Computed values

- yttrium chromium nitride (Y2CrN) (R-3m, #166), under biaxial strain of +3% in the (0001) plane: r²SCAN lattice parameter along the a axis 3.553 Å, theoretical density 4.739 g/cc, mean distance to the closest neighbouring atom 2.659 Å, d_max from Cr to its first coordination shell 3.553 Å
- barium copper oxide (Ba2CuO3) (Immm, #71), under biaxial strain of +1.5% in the (001) plane: r²SCAN lowest optical phonon frequency at Γ (imaginary shown as negative) 86.68 1/cm
- Ta3RuCd2 (P4/mmm): r2SCAN+D3(BJ) E_f 0.11 eV atom⁻¹
- scandium indium nitride (ScIn2N3) (P3m1, #156), under biaxial strain of +2% in the (0001) plane: DD-RSH-CAM calculated electronic band gap 1.43 eV
- Hf2ZnN (P63/mmc), at 3 GPa: LDA density of states N(E) averaged over approximately EF ± 0.2 eV 0.414 states/eV per atom
- Al3P2As (P3m1, #156), uniaxially strained by +0.75% along [1-100]: r²SCAN mean strain normal to the load axis -0.183 %
- cesium calcium selenide (Cs2CaSe2) (Ibam, #72): PBEsol aggregate shear-wave velocity VS 1.189 km/s, Debye temperature from elastic constants 116.1 K
- thallium zinc fluoride (Tl2ZnF4) (I4/mmm, #139): HSEsol (remark: without LO-TO splitting) ω_max(Γ) 399 1/cm
- ordered CdS0.25Se0.75 (Pmn21, #31), under 1.5 GPa pressure: HSE06 lowest optical phonon frequency at Γ (imaginary shown as negative) 34.64 1/cm
- IBrCl2 (P-1), at 8 GPa: r2SCAN+D3(BJ) atomic volume 24.2 A^3/atom
- PbZn3SSe3 (P3m1, #156), keeping the CdZn3SSe3 lattice: HSE06 mean distance to the closest neighbouring atom 2.431 Å, average distance from the Pb site to its 4 nearest neighbors 2.840 Å
- In5GaAs3P3 (P3m1): BEEF-vdW (remark: doubtful: it includes the strain energy of another functional's geometry) E_f -0.21 eV atom⁻¹
- K4H4TeS3 (P1, #1): PBEsol atomic volume 22.4 A^3/atom
- Sr2AgAl intermetallic (Fm-3m, #225): LDA density of states N(E) averaged over approximately EF ± 0.2 eV 0.750 states/eV per atom, ⟨vF⟩ 4.236 10⁵ m/s, Voigt–Reuss–Hill shear modulus 15.72 GPa, Young's modulus (Voigt–Reuss–Hill average) 41.26 GPa, elastic modulus C11 45.35 GPa, elastic modulus C12 32.25 GPa
- Rb2InGaH4 (Amm2): PBEsol (remark: doubtful) static dielectric constant 9.6
- HfIn2Ga (I-4m2): HISS bulk modulus B 96 GPa
- TaW4Ti intermetallic (Cmm2, #35): vdW-DF (remark: doubtful: it includes the strain energy of another functional's geometry) E_f 0.01 eV atom⁻¹
- PdSe2F (C2221, #20), uniaxially strained by +3% along [100]: HSE06 atomic volume 19.2 A^3/atom
- POF (Pna21, #33): r2SCAN+D3(BJ) theoretical density 2.251 g/cc, mean distance to the closest neighbouring atom 1.593 Å, lattice parameter along the a axis 4.995 Å, c 4.266 Å, average distance from the P site to its 3 nearest neighbors 1.619 Å
- In5Al3Sb8 (R3m): PBEsol lowest optical phonon frequency at Γ (imaginary shown as negative) 19.58 1/cm
- niobium tungsten ruthenium silicide (NbWRu6Si4) (I4/mmm, #139), uniaxially strained by +0.5% along [001]: PBEsol mean strain normal to the load axis -0.153 %
- In3AlSe6 (R3), +1.5% biaxial strain in the (0001) plane: HSE06 calculated electronic band gap 0.34 eV
- Ta4CP2N (P-3m1, #164): PET-OMat-S (machine-learned potential) elastic modulus C44 165.6 GPa, νH 0.296, speed of sound (longitudinal, polycrystalline) 5.334 km/s, aggregate shear-wave velocity VS 2.869 km/s, Debye temperature from elastic constants 400.4 K
- tantalum zirconium nitride (Ta2ZrN3) (P-62c, #190): r²SCAN atomic volume 12.0 A^3/atom